Calculated properties

According to optB88-vdW//r²SCAN+rVV10, the reaction Hhfac → hfac* + H* (by O-H scission; Hhfac = hexafluoroacetylacetone (enol)) on pristine Ru(0001) (in-plane cell area 1.01 nm²) (remark: not checked against measurements) has an annealed-surface reaction energy, separated reactants to adsorbed products of -2.56 eV.
At the optB88-vdW//rev-vdW-DF2 level, the reaction Mo((CH3)3CN)2(N(CH3)2)* → Mo((CH3)3CN)(N(CH3)2)* + (CH3)3CN* on Mo(110) (remark: this method puts whole depositions too far uphill) shows a ΔrE for separately adsorbed species of -1.07 eV.
At the ωB97M-V//r²SCAN+rVV10 level, the reaction O-Hf(C5H5)(NMe2)2* + NH3 → O-Hf(C5H5)(NH2)(NMe2)* + HNMe2 (co-reactant's ligand exchange; following O-H* + HfCp(NMe2)3 → O-Hf(C5H5)(NMe2)2* + HNMe2; the grafted Hf is bonded to one O of the surface) on α-cristobalite SiO2(101) with 4.9 single silanols per nm² (1.63 nm² cell) (remark: not checked against measurements; other bonds change too) shows a net reaction energy including product desorption, from separated reactants to separated products of 0.15 eV, a reaction energy ΔE, separated reactants → adsorbed products (before desorption) of -0.48 eV and a desorption energy of the gaseous product of 0.62 eV.
According to rev-vdW-DF2//r²SCAN+rVV10, the reaction Cl* + H* → HCl(g) (recombinative desorption) at the two atoms of one dimer (Si-Cl and Si-H) on otherwise clean Si(001)-2×1, strained by +3.0% in its plane (2.51 nm² cell) (remark: not checked against measurements; a bare dimer is flat rather than buckled in some state; on this stretched face a flat dimer may be lower) has a reaction energy including product desorption of 2.79 eV.
At the optB88-vdW//rev-vdW-DF2 level, the reaction SiO* → O* + Si* on Ir(211) (remark: not checked against measurements) shows a ΔrE for separately adsorbed species of 0.04 eV.